Simulation summary

DFT-PBEsol gives W migration by the vacancy mechanism in rutile SnO2 (P42/mnm) (path: the lowest for long-range travel along one line, on Sn's site, paired with a vacancy of Sn, charge -2) (remark: not checked against measurements) a ΔP$_{min}$, lowest principal value of the transition-state elastic dipole tensor less the orientational average of the ground-state one (P > 0 for expansion) of -9.9 eV, a second-largest eigenvalue of the migration dipole tensor P$_{sad}$ − ⟨P$_{gs}$⟩, ground state averaged over its orientations, positive sign for dilation of -8.1 eV and a ΔP$_{max}$, largest principal elastic dipole of the transition state after subtracting the orientation-averaged ground-state dipole (positive for dilatation of the crystal) of 19.2 eV. DFT-HSE06 gives K interstitial migration in A-type lanthanum(III) oxide (path: the lowest for long-range travel within one plane, charge +1) (remark: not checked against measurements) a ΔP$_{min}$, lowest principal value of the transition-state elastic dipole tensor less the orientational average of the ground-state one (P > 0 for expansion) of -1.5 eV, a second-largest eigenvalue of the migration dipole tensor P$_{sad}$ − ⟨P$_{gs}$⟩, ground state averaged over its orientations, positive sign for dilation of 5.1 eV and a ΔP$_{max}$, largest principal elastic dipole of the transition state after subtracting the orientation-averaged ground-state dipole (positive for dilatation of the crystal) of 25.0 eV. DFT-PBEsol gives H interstitial migration in zinc blende cadmium(II) telluride (path: the lowest for long-range travel, charge +1) (remark: not checked against measurements) a ΔP$_{min}$, lowest principal value of the transition-state elastic dipole tensor less the orientational average of the ground-state one (P > 0 for expansion) of -5.8 eV, a second-largest eigenvalue of the migration dipole tensor P$_{sad}$ − ⟨P$_{gs}$⟩, ground state averaged over its orientations, positive sign for dilation of -1.4 eV and a ΔP$_{max}$, largest principal elastic dipole of the transition state after subtracting the orientation-averaged ground-state dipole (positive for dilatation of the crystal) of -1.0 eV. DFT-PBEsol predicts that Al interstitial migration in diamond cubic elemental silicon (path: the lowest for long-range travel, charge +1) (remark: a rival form or path lies close; the same calculation in r2SCAN missed its lab check) has a ΔP$_{min}$, lowest principal value of the transition-state elastic dipole tensor less the orientational average of the ground-state one (P > 0 for expansion) of -2.7 eV, a second-largest eigenvalue of the migration dipole tensor P$_{sad}$ − ⟨P$_{gs}$⟩, ground state averaged over its orientations, positive sign for dilation of -1.2 eV and a ΔP$_{max}$, largest principal elastic dipole of the transition state after subtracting the orientation-averaged ground-state dipole (positive for dilatation of the crystal) of 5.5 eV. DFT-r2SCAN predicts that Ag interstitial migration in indium gallium zinc oxide (No. 10) (with its cations ordered, path: the lowest for long-range travel along one line, charge +1) (remark: a rival form or path lies close; not checked against measurements) has a ΔP$_{min}$, lowest principal value of the transition-state elastic dipole tensor less the orientational average of the ground-state one (P > 0 for expansion) of -9.7 eV, a second-largest eigenvalue of the migration dipole tensor P$_{sad}$ − ⟨P$_{gs}$⟩, ground state averaged over its orientations, positive sign for dilation of -3.6 eV and a ΔP$_{max}$, largest principal elastic dipole of the transition state after subtracting the orientation-averaged ground-state dipole (positive for dilatation of the crystal) of 3.9 eV. DFT-PBEsol predicts that La migration by the vacancy mechanism in wurtzite AlN (P63mc) (path: the lowest for long-range travel within one plane, on Al's site, paired with a vacancy of Al, charge -3) (remark: not checked against measurements) has a ΔP$_{min}$, lowest principal value of the transition-state elastic dipole tensor less the orientational average of the ground-state one (P > 0 for expansion) of -8.0 eV, a second-largest eigenvalue of the migration dipole tensor P$_{sad}$ − ⟨P$_{gs}$⟩, ground state averaged over its orientations, positive sign for dilation of -4.8 eV and a ΔP$_{max}$, largest principal elastic dipole of the transition state after subtracting the orientation-averaged ground-state dipole (positive for dilatation of the crystal) of 15.4 eV. DFT-r2SCAN gives S migration by the interstitial mechanism in bixbyite In2O3 (Ia-3) (path: the lowest for long-range travel, charge +2) (remark: a rival form or path lies close; not checked against measurements) a ΔP$_{min}$, lowest principal value of the transition-state elastic dipole tensor less the orientational average of the ground-state one (P > 0 for expansion) of -7.3 eV, a second-largest eigenvalue of the migration dipole tensor P$_{sad}$ − ⟨P$_{gs}$⟩, ground state averaged over its orientations, positive sign for dilation of -5.8 eV and a ΔP$_{max}$, largest principal elastic dipole of the transition state after subtracting the orientation-averaged ground-state dipole (positive for dilatation of the crystal) of 11.7 eV. DFT-r2SCAN gives C migration by the interstitial mechanism in theta-TaN (P-6m2) (path: the lowest for long-range travel) (remark: a rival form or path lies close; not checked against measurements) a ΔP$_{min}$, lowest principal value of the transition-state elastic dipole tensor less the orientational average of the ground-state one (P > 0 for expansion) of -21.1 eV, a second-largest eigenvalue of the migration dipole tensor P$_{sad}$ − ⟨P$_{gs}$⟩, ground state averaged over its orientations, positive sign for dilation of 1.2 eV and a ΔP$_{max}$, largest principal elastic dipole of the transition state after subtracting the orientation-averaged ground-state dipole (positive for dilatation of the crystal) of 10.1 eV.